Simulation summary

Compound & Symmetry & Case & Functional & Remark & Substitution energy [eV] \\
\hline
FePtPdNi5 & P4/mmm, No. 123 & Co(Ni) (next to 4 Fe and 8 Ni), 1 in 20 & PET-OMat-S (machine-learned potential) & - & 0.10 \\
high-temperature barium metasilicate & - & Cr(Si), 1 in 8 & hybrid DFT (HSE06) & - & 3.43 \\
Cr3Si-type Mo3Pt & - & Li(Mo), 1 in 24 & DFT (PBEsol) & - & 0.83 \\
AlSiP & P3m1, No. 156 & Ga(Al) (next to 3 P and 1 Si), 1 in 18 & DFT (PBEsol) & - & 0.20 \\
CsAgTeS3 & P21/c, No. 14 & P(S) (site 3 of 3), 1 in 12 & hybrid DFT (HSE06) & doubtful: it includes the strain energy of another functional's geometry & 1.86 \\
Zn7S4Se3 & R3, No. 146 & As(Se), 1 in 6 & DFT (PBEsol) & - & 2.23 \\
BaBiO3 & P-1 & Pb substituting for Bi (site 2 of 2), 1 in 6 & vdW-DF2 & doubtful: it includes the strain energy of another functional's geometry & 0.67 \\
CdI2-type silicon disulfide & - & Ir(Si), 1 in 9 & DFT (r2SCAN) & doubtful: it includes the strain energy of another functional's geometry & 0.45 \\